First-principles data

1. TiSSe (space group P-3m1), +2% uniaxial strain along [1-100]: PBE+D3(BJ) unit-cell parameter a 3.460 Å, unit-cell parameter c 11.36 Å, D_calc 4.532 g/cc, average distance from each atom to its closest neighbor 2.476 Å, d_min(Ti–first shell) 2.423 Å, longest Ti–neighbour distance in the first coordination sphere 2.543 Å
2. MoVN2 (space group P-6m2): AM05 cell volume per atom 9.2 Å³/atom
3. CuAu-ordered Ga₀.₅Al₀.₅As (space group #115), (001) in-plane biaxial strain of -0.5%: HSE06@PBE calculated Eg^dir 1.608 eV
4. Pd₃PtSiGe₃ (space group #6): MACE-MPA-0 (machine-learned potential) cell volume per atom 16.1 Å³/atom
5. Ba2FeNbO6 (space group P4/mmm): revPBE calculated Eg 0.00 eV
6. V₄CN₃ (space group #221), -1.2% uniaxial strain parallel to [001]: DFT (r2SCAN) D_calc 6.191 g/cc, average distance from each atom to its closest neighbor 2.033 Å, d_min(V–first shell) 2.033 Å, longest V–neighbour distance in the first coordination sphere 2.062 Å, average strain perpendicular to the loading direction 0.208 %
7. ScInGa2O6 (space group Cm), +1% biaxial strain in the (001) plane: DFT-PBEsol cell volume per atom 12.2 Å³/atom
8. rhodium aluminide (RhAl) (space group #194): DFT-PBEsol D_calc 7.826 g/cc, average distance from each atom to its closest neighbor 2.559 Å, unit-cell parameter a 2.848 Å, unit-cell parameter c 7.844 Å, average distance from the Rh site to its 12 nearest neighbors 2.704 Å [experimental value: RhAl (Pm-3m): density 8.1 g/cm³ (X-ray)]
9. rock-salt RbI (space group Fm-3m), at 3 GPa: DFT (r2SCAN) (remark: doubtful) electron effective mass m* 0.32 m₀ [experimental value: RbI (Fm-3m) at ambient pressure: electron mass 0.72 m_e (polaron mass, low temperature, cyclotron resonance)]
10. ordered Hf₀.₄Ti₀.₆N (space group #12): rSCAN near-Fermi-level density of states (DOS, window half-width ≈ 0.2 eV) 0.376 states/eV per atom
11. pyrite-type platinum diantimonide: DFT (r2SCAN) near-Fermi-level density of states (DOS, window half-width ≈ 0.4 eV) 0.138 states/eV per atom, Voigt–Reuss–Hill shear modulus 70.06 GPa, Hill Young's modulus EH 175.6 GPa, C11 244.9 GPa, C12 55.35 GPa, C44 57.14 GPa [experimental value: C11 260 GPa (pyrite, single crystal, 298 K, ultrasonic pulse-echo), C12 68 GPa (pyrite, single crystal, 298 K, ultrasonic pulse-echo), C44 59 GPa (pyrite, single crystal, 298 K, ultrasonic pulse-echo)]
12. ordered ZnSn₀.₅Ge₀.₅O₃ (space group #146): rigid-ion Morse (force field) (remark: without LO-TO splitting) maximum zone-center phonon frequency (no LO-TO splitting) 842 cm⁻¹